Relaxed structures from a DFT study of COOH adsorbed on Ru(10-15) precovered with 1.2 dmbd per nm²

They can include metastable forms and reference structures, such as a clean host or a free molecule. Learned potentials proposed many of the starting structures, and made any amorphous part.

A slab (C13H21O2Ru100), relaxed in rev-vdW-DF2 with the first 50 atoms held:
136
Lattice="14.2115 0 0 -6.4626 11.9131 0 0 0 25" pbc="T T F"
Ru 7.378 0.919 6
Ru 6.086 3.301 6
Ru 4.793 5.684 6
Ru 3.501 8.067 6
Ru 2.208 10.449 6
Ru 0.273 0.148 6.134
Ru -1.02 2.53 6.134
Ru -2.312 4.913 6.134
Ru -3.605 7.296 6.134
Ru -4.897 9.678 6.134
Ru 4.793 1.058 6.803
Ru 3.501 3.441 6.803
Ru 2.208 5.824 6.803
Ru 0.916 8.206 6.803
Ru -0.377 10.589 6.803
Ru 11.899 0.287 6.937
Ru 10.607 2.67 6.937
Ru 9.314 5.053 6.937
Ru 8.022 7.435 6.937
Ru 6.729 9.818 6.937
Ru 2.208 1.198 7.607
Ru 0.916 3.581 7.607
Ru -0.377 5.963 7.607
Ru -1.669 8.346 7.607
Ru -2.962 10.729 7.607
Ru 9.314 0.427 7.741
Ru 8.022 2.81 7.741
Ru 6.729 5.192 7.741
Ru 5.437 7.575 7.741
Ru 4.144 9.957 7.741
Ru -0.377 1.338 8.411
Ru -1.669 3.72 8.411
Ru -2.962 6.103 8.411
Ru -4.254 8.485 8.411
Ru -5.547 10.868 8.411
Ru 6.729 0.567 8.544
Ru 5.437 2.949 8.544
Ru 4.144 5.332 8.544
Ru 2.852 7.714 8.544
Ru 1.559 10.097 8.544
Ru 11.25 1.477 9.214
Ru 9.957 3.86 9.214
Ru 8.665 6.242 9.214
Ru 7.372 8.625 9.214
Ru 6.08 11.008 9.214
Ru 4.144 0.706 9.348
Ru 2.852 3.089 9.348
Ru 1.559 5.471 9.348
Ru 0.267 7.854 9.348
Ru -1.026 10.237 9.348
Ru 8.669 1.618 10.016
Ru 7.382 4.004 10.021
Ru 6.087 6.393 10.019
Ru 4.798 8.768 10.008
Ru 3.503 11.148 10.008
Ru 1.562 0.85 10.116
Ru 0.271 3.234 10.129
Ru -1.013 5.61 10.122
Ru -2.314 8.001 10.118
Ru -3.607 10.378 10.115
Ru 6.073 1.76 10.777
Ru 4.786 4.143 10.773
Ru 3.497 6.521 10.791
Ru 2.199 8.905 10.793
Ru 0.912 11.287 10.791
Ru 13.185 0.988 10.937
Ru 10.598 5.751 10.94
Ru 9.295 8.129 10.943
Ru 11.889 3.363 10.954
Ru 8.008 10.513 10.953
Ru 3.478 1.886 11.627
Ru -1.691 11.405 11.614
Ru 10.585 1.123 11.715
Ru 9.3 3.491 11.709
Ru 2.192 4.258 11.651
Ru 8.002 5.878 11.726
Ru 0.887 6.646 11.664
Ru 6.715 8.265 11.737
Ru -0.398 9.036 11.654
Ru 5.419 10.655 11.711
Ru 0.891 2.02 12.336
Ru -1.699 6.801 12.335
Ru -2.998 9.187 12.343
Ru -4.251 11.558 12.324
Ru -0.449 4.389 12.36
Ru 7.999 1.251 12.453
Ru 6.69 3.638 12.457
Ru 5.387 6.024 12.469
Ru 4.09 8.388 12.469
Ru 2.792 10.777 12.47
Ru 11.266 4.606 13.135
Ru 10.038 6.963 13.12
Ru 8.718 9.375 13.131
Ru 7.442 11.71 13.145
Ru 12.586 2.177 13.155
Ru 2.898 6.21 13.225
Ru 1.615 8.579 13.231
Ru 5.462 1.407 13.284
Ru 4.177 3.812 13.288
Ru 0.329 10.927 13.265
C 9.599 5.78 14.715
H 4.57 10.894 14.773
H 10.861 1.068 14.908
H 7.902 6.536 14.983
H 5.644 9.507 15.007
C 6.01 0.275 15.127
C 11.778 1.642 15.072
O 10.396 4.856 15.07
C 7.979 10.778 15.084
C 6.671 11.408 15.113
H 8.222 1.77 15.237
H 7.49 3.384 15.182
H 3.35 0.816 15.273
C 13.024 0.953 15.254
C 6.061 1.722 15.303
C 4.809 2.466 15.348
H 7.974 9.683 15.286
C 5.453 10.542 15.328
C 4.773 3.916 15.363
O 8.454 5.853 15.426
H 0.507 11.674 15.372
H 5.709 4.459 15.512
H -5.365 11.273 15.523
H -1.324 11.629 15.48
H 2.67 2.425 15.559
C 7.383 2.379 15.617
H 11.626 2.571 15.633
H 0.903 1.4 15.688
C 3.529 1.776 15.777
H -0.192 2.786 15.844
H 3.933 4.364 15.906
C -0.101 1.702 15.996
H 5.197 10.537 16.404
H 7.505 2.48 16.712
H 3.557 1.596 16.869
H -0.201 1.495 17.078

A slab (C13H21O2Ru100), relaxed in rev-vdW-DF2 with the first 50 atoms held:
136
Lattice="14.2115 0 0 -6.4626 11.9131 0 0 0 25" pbc="T T F"
Ru 7.378 0.919 6
Ru 6.086 3.301 6
Ru 4.793 5.684 6
Ru 3.501 8.067 6
Ru 2.208 10.449 6
Ru 0.273 0.148 6.134
Ru -1.02 2.53 6.134
Ru -2.312 4.913 6.134
Ru -3.605 7.296 6.134
Ru -4.897 9.678 6.134
Ru 4.793 1.058 6.803
Ru 3.501 3.441 6.803
Ru 2.208 5.824 6.803
Ru 0.916 8.206 6.803
Ru -0.377 10.589 6.803
Ru 11.899 0.287 6.937
Ru 10.607 2.67 6.937
Ru 9.314 5.053 6.937
Ru 8.022 7.435 6.937
Ru 6.729 9.818 6.937
Ru 2.208 1.198 7.607
Ru 0.916 3.581 7.607
Ru -0.377 5.963 7.607
Ru -1.669 8.346 7.607
Ru -2.962 10.729 7.607
Ru 9.314 0.427 7.741
Ru 8.022 2.81 7.741
Ru 6.729 5.192 7.741
Ru 5.437 7.575 7.741
Ru 4.144 9.957 7.741
Ru -0.377 1.338 8.411
Ru -1.669 3.72 8.411
Ru -2.962 6.103 8.411
Ru -4.254 8.485 8.411
Ru -5.547 10.868 8.411
Ru 6.729 0.567 8.544
Ru 5.437 2.949 8.544
Ru 4.144 5.332 8.544
Ru 2.852 7.714 8.544
Ru 1.559 10.097 8.544
Ru 11.25 1.477 9.214
Ru 9.957 3.86 9.214
Ru 8.665 6.242 9.214
Ru 7.372 8.625 9.214
Ru 6.08 11.008 9.214
Ru 4.144 0.706 9.348
Ru 2.852 3.089 9.348
Ru 1.559 5.471 9.348
Ru 0.267 7.854 9.348
Ru -1.026 10.237 9.348
Ru 8.674 1.624 10.015
Ru 7.382 4.002 10.015
Ru 6.086 6.385 10.022
Ru 4.795 8.768 10.027
Ru 3.498 11.158 10.019
Ru 1.562 0.851 10.115
Ru 0.265 3.233 10.122
Ru -1.022 5.614 10.112
Ru -2.31 8.006 10.121
Ru -3.602 10.385 10.119
Ru 6.081 1.759 10.796
Ru 4.782 4.14 10.795
Ru 3.489 6.529 10.777
Ru 2.202 8.909 10.765
Ru 0.918 11.289 10.791
Ru 13.176 0.968 10.92
Ru 10.598 5.751 10.944
Ru 9.294 8.125 10.941
Ru 8.012 10.501 10.941
Ru 11.887 3.361 10.96
Ru 2.178 4.252 11.614
Ru 0.888 6.65 11.627
Ru 10.599 1.117 11.726
Ru 3.478 1.894 11.655
Ru 9.308 3.5 11.716
Ru 7.997 5.88 11.734
Ru 6.708 8.259 11.729
Ru -0.383 9.026 11.652
Ru 5.406 10.64 11.71
Ru -1.694 11.417 11.657
Ru 0.872 2.035 12.327
Ru -0.43 4.404 12.336
Ru -1.693 6.808 12.327
Ru -3.005 9.18 12.346
Ru -4.264 11.565 12.319
Ru 7.971 1.246 12.473
Ru 6.667 3.628 12.478
Ru 5.407 6.017 12.461
Ru 4.085 8.398 12.47
Ru 2.793 10.777 12.477
Ru 11.293 4.622 13.14
Ru 10.047 6.962 13.124
Ru 8.729 9.371 13.131
Ru 7.42 11.709 13.144
Ru 5.489 1.435 13.232
Ru 12.614 2.196 13.151
Ru 0.311 10.982 13.227
Ru 4.201 3.784 13.27
Ru 2.857 6.164 13.286
Ru 1.569 8.564 13.297
C 9.744 5.823 14.789
H 5.034 10.836 14.832
C 7.71 10.482 15.004
H 10.648 0.445 15.121
O 10.575 4.919 15.116
C 3.337 5.003 15.136
H 0.65 5.388 15.1
C 14.101 0.005 15.249
C 12.8 0.664 15.194
H 8.074 6.582 15.155
H 6.835 9.864 15.221
H 1.207 1.744 15.344
C 12.662 2.097 15.296
C 3.29 6.445 15.348
C 1.997 7.121 15.34
H 4.639 8.163 15.296
H 8.666 10.017 15.335
H 2.477 4.392 15.428
H 4.307 4.54 15.425
H -0.163 6.93 15.378
C 1.895 8.565 15.424
C 5.07 11.772 15.409
H 2.029 0.182 15.488
H 5.435 6.588 15.479
H -0.694 2.688 15.64
O 8.654 5.91 15.575
C 0.727 6.342 15.642
H 11.702 2.471 15.67
H 2.784 9.14 15.696
C 1.114 0.729 15.76
C 4.546 7.171 15.766
H 0.98 8.948 15.891
H 4.986 11.522 16.483
H 0.689 6.126 16.726
H 1.071 0.812 16.861
H 4.56 7.309 16.863

A slab (C13H21O2Ru100), relaxed in rev-vdW-DF2 with the first 50 atoms held:
136
Lattice="14.2115 0 0 -6.4626 11.9131 0 0 0 25" pbc="T T F"
Ru 7.378 0.919 6
Ru 6.086 3.301 6
Ru 4.793 5.684 6
Ru 3.501 8.067 6
Ru 2.208 10.449 6
Ru 0.273 0.148 6.134
Ru -1.02 2.53 6.134
Ru -2.312 4.913 6.134
Ru -3.605 7.296 6.134
Ru -4.897 9.678 6.134
Ru 4.793 1.058 6.803
Ru 3.501 3.441 6.803
Ru 2.208 5.824 6.803
Ru 0.916 8.206 6.803
Ru -0.377 10.589 6.803
Ru 11.899 0.287 6.937
Ru 10.607 2.67 6.937
Ru 9.314 5.053 6.937
Ru 8.022 7.435 6.937
Ru 6.729 9.818 6.937
Ru 2.208 1.198 7.607
Ru 0.916 3.581 7.607
Ru -0.377 5.963 7.607
Ru -1.669 8.346 7.607
Ru -2.962 10.729 7.607
Ru 9.314 0.427 7.741
Ru 8.022 2.81 7.741
Ru 6.729 5.192 7.741
Ru 5.437 7.575 7.741
Ru 4.144 9.957 7.741
Ru -0.377 1.338 8.411
Ru -1.669 3.72 8.411
Ru -2.962 6.103 8.411
Ru -4.254 8.485 8.411
Ru -5.547 10.868 8.411
Ru 6.729 0.567 8.544
Ru 5.437 2.949 8.544
Ru 4.144 5.332 8.544
Ru 2.852 7.714 8.544
Ru 1.559 10.097 8.544
Ru 11.25 1.477 9.214
Ru 9.957 3.86 9.214
Ru 8.665 6.242 9.214
Ru 7.372 8.625 9.214
Ru 6.08 11.008 9.214
Ru 4.144 0.706 9.348
Ru 2.852 3.089 9.348
Ru 1.559 5.471 9.348
Ru 0.267 7.854 9.348
Ru -1.026 10.237 9.348
Ru 8.669 1.621 10.02
Ru 7.379 4.003 10.019
Ru 6.087 6.389 10.014
Ru 4.799 8.764 10.01
Ru 3.504 11.147 10.014
Ru 1.561 0.849 10.118
Ru 0.27 3.233 10.124
Ru -1.011 5.615 10.119
Ru -2.306 8.003 10.116
Ru -3.602 10.381 10.116
Ru 6.082 1.749 10.779
Ru 4.781 4.137 10.796
Ru 3.496 6.522 10.793
Ru 2.201 8.909 10.792
Ru 0.915 11.289 10.762
Ru 13.179 0.981 10.924
Ru 10.598 5.748 10.94
Ru 9.296 8.124 10.946
Ru 7.999 10.514 10.947
Ru 11.886 3.361 10.96
Ru 3.462 1.894 11.617
Ru -1.686 11.418 11.62
Ru 10.579 1.109 11.714
Ru 9.297 3.492 11.713
Ru 2.189 4.265 11.652
Ru 7.998 5.874 11.735
Ru 0.893 6.653 11.659
Ru 6.721 8.266 11.738
Ru -0.394 9.053 11.655
Ru 5.402 10.651 11.721
Ru 0.895 2.027 12.322
Ru -0.43 4.425 12.342
Ru -1.694 6.802 12.328
Ru -2.988 9.179 12.335
Ru -4.268 11.546 12.32
Ru 7.981 1.234 12.465
Ru 6.694 3.634 12.459
Ru 5.387 5.998 12.474
Ru 4.095 8.384 12.472
Ru 2.804 10.761 12.473
Ru 12.604 2.171 13.149
Ru 11.299 4.624 13.127
Ru 10.046 6.958 13.122
Ru 8.74 9.357 13.099
Ru 7.422 11.722 13.13
Ru 2.9 6.198 13.228
Ru 1.627 8.57 13.233
Ru 5.435 1.417 13.286
Ru 4.174 3.842 13.271
Ru 0.285 10.94 13.295
C 9.63 5.776 14.728
H 4.84 10.584 14.946
H 10.336 0.672 14.991
H 7.919 6.49 15.028
H 3.604 0.003 15.115
C 4.742 2.461 15.139
O 10.453 4.867 15.071
C 12.419 1.263 15.245
H 8.102 1.834 15.241
C -1.049 2.481 15.234
C -6.188 11.7 15.22
C 6.601 11.854 15.217
C 5.791 0.187 15.341
C 5.929 1.639 15.343
H 0.934 0.632 15.435
H 3.765 2.074 15.444
H 0.037 2.475 15.357
H 7.234 3.364 15.449
H 4.886 3.529 15.418
H 6.317 9.717 15.393
H -2.008 10.394 15.392
C 0.483 11.227 15.421
H 10.571 2.349 15.549
O 8.499 5.822 15.457
C 10.957 1.324 15.627
H -1.537 3.377 15.626
C 5.754 10.647 15.556
H -5.791 10.74 15.572
C 7.231 2.299 15.728
C -2.015 11.462 15.653
H 1.451 11.662 15.684
H 0.308 10.254 15.894
H 5.451 10.688 16.618
H 10.831 0.989 16.675
H -2.209 11.552 16.738
H 7.382 2.233 16.822

A slab (C13H21O2Ru100), relaxed in rev-vdW-DF2 with the first 50 atoms held:
136
Lattice="14.2115 0 0 -6.4626 11.9131 0 0 0 25" pbc="T T F"
Ru 7.378 0.919 6
Ru 6.086 3.301 6
Ru 4.793 5.684 6
Ru 3.501 8.067 6
Ru 2.208 10.449 6
Ru 0.273 0.148 6.134
Ru -1.02 2.53 6.134
Ru -2.312 4.913 6.134
Ru -3.605 7.296 6.134
Ru -4.897 9.678 6.134
Ru 4.793 1.058 6.803
Ru 3.501 3.441 6.803
Ru 2.208 5.824 6.803
Ru 0.916 8.206 6.803
Ru -0.377 10.589 6.803
Ru 11.899 0.287 6.937
Ru 10.607 2.67 6.937
Ru 9.314 5.053 6.937
Ru 8.022 7.435 6.937
Ru 6.729 9.818 6.937
Ru 2.208 1.198 7.607
Ru 0.916 3.581 7.607
Ru -0.377 5.963 7.607
Ru -1.669 8.346 7.607
Ru -2.962 10.729 7.607
Ru 9.314 0.427 7.741
Ru 8.022 2.81 7.741
Ru 6.729 5.192 7.741
Ru 5.437 7.575 7.741
Ru 4.144 9.957 7.741
Ru -0.377 1.338 8.411
Ru -1.669 3.72 8.411
Ru -2.962 6.103 8.411
Ru -4.254 8.485 8.411
Ru -5.547 10.868 8.411
Ru 6.729 0.567 8.544
Ru 5.437 2.949 8.544
Ru 4.144 5.332 8.544
Ru 2.852 7.714 8.544
Ru 1.559 10.097 8.544
Ru 11.25 1.477 9.214
Ru 9.957 3.86 9.214
Ru 8.665 6.242 9.214
Ru 7.372 8.625 9.214
Ru 6.08 11.008 9.214
Ru 4.144 0.706 9.348
Ru 2.852 3.089 9.348
Ru 1.559 5.471 9.348
Ru 0.267 7.854 9.348
Ru -1.026 10.237 9.348
Ru 8.672 1.622 10.014
Ru 7.377 4.004 10.022
Ru 6.086 6.387 10.025
Ru 4.791 8.779 10.021
Ru 3.503 11.154 10.014
Ru 1.562 0.846 10.117
Ru 0.271 3.229 10.117
Ru -1.016 5.621 10.116
Ru -2.307 7.996 10.123
Ru -3.608 10.38 10.116
Ru 6.073 1.757 10.797
Ru 4.782 4.147 10.774
Ru 3.494 6.527 10.766
Ru 2.209 8.905 10.792
Ru 0.912 11.29 10.796
Ru 13.173 0.977 10.948
Ru 11.88 3.379 10.948
Ru 9.304 8.118 10.943
Ru 8.006 10.504 10.923
Ru 10.593 5.742 10.957
Ru 3.476 1.869 11.615
Ru 2.179 4.271 11.625
Ru 10.591 1.124 11.724
Ru 9.285 3.511 11.715
Ru 7.994 5.878 11.726
Ru 0.907 6.647 11.655
Ru 6.696 8.262 11.711
Ru -0.403 9.034 11.656
Ru 5.432 10.654 11.728
Ru -1.691 11.423 11.654
Ru 0.892 2.019 12.331
Ru -0.398 4.407 12.327
Ru -1.726 6.776 12.349
Ru -2.969 9.18 12.318
Ru -4.298 11.566 12.328
Ru 7.96 1.246 12.478
Ru 6.698 3.635 12.459
Ru 5.381 6.017 12.468
Ru 4.084 8.395 12.479
Ru 2.802 10.779 12.474
Ru 12.587 2.257 13.128
Ru 11.317 4.591 13.145
Ru 10.012 7.008 13.13
Ru 8.707 9.333 13.143
Ru 1.605 8.603 13.228
Ru 0.32 10.965 13.233
Ru 7.444 11.743 13.162
Ru 5.495 1.399 13.271
Ru 4.149 3.782 13.284
Ru 2.861 6.184 13.295
C 11.302 2.599 14.673
H 10.665 0.828 14.765
H 6.349 8.452 14.855
C 9.019 8.092 15
C 4.662 2.631 15.135
H 1.972 3.01 15.119
O 11.125 3.787 15.1
H 5.505 9.974 15.142
H 8.146 7.474 15.228
C 8.957 9.529 15.244
C 7.659 10.191 15.199
O 10.577 1.653 15.297
C 4.614 4.075 15.338
C 3.319 4.746 15.341
H 5.951 5.8 15.253
H 9.975 7.623 15.328
H -3.929 11.262 15.336
C 7.526 11.626 15.309
H 3.807 2.022 15.445
H 5.637 2.174 15.415
H 6.769 4.237 15.426
H 1.161 4.55 15.407
C 3.211 6.19 15.419
C 6.391 9.389 15.429
H -3.113 9.696 15.467
H 0.642 0.297 15.639
H 13.044 0.077 15.727
C 2.056 3.964 15.659
C 5.876 4.808 15.727
H 4.1 6.769 15.682
C -4.023 10.246 15.748
H 2.299 6.57 15.894
H 6.315 9.143 16.505
H 2.033 3.748 16.744
H 5.91 4.951 16.823
H -4.056 10.324 16.85
